First-principles data

According to r2SCAN+rVV10, a neutral S atom on C's site in H-terminated C(001)-2×1 diamond (slab model with a 1.01 nm² lateral cell) (remark: a carrier lies partly on the slab's underside) has a mean S–host bond length with S in the top atomic layer of 1.91 Å, a mean S–host bond distance at a third-layer site between the dimer rows of 1.83 Å, a mean sulfur–host bond length in the fourth atomic layer between the dimer rows of 1.77 Å and a mean nearest-neighbour S–host distance in the top atomic layer at a site bared of its H of 1.98 Å.